aqueous [Ga(C6H15NO3)(H2O)5]³⁺ ion, octahedral, singlet, ligand bound by 1 alcohol O, protonated at alcohol O ×2 and amine N; ligand, in any protonation state: triethanolamine by B3LYP-D4/C-PCM with 12 explicit outer waters -> mean Ga–O bond length (alcohol O of the ligand) 1.891 Å, average Ga–OH₂ bond length 2.028 Å, hydrogen-bond number N_HB (donor: solute, acceptor: outer waters) 10, H-bond count with outer waters (solute as acceptor) 5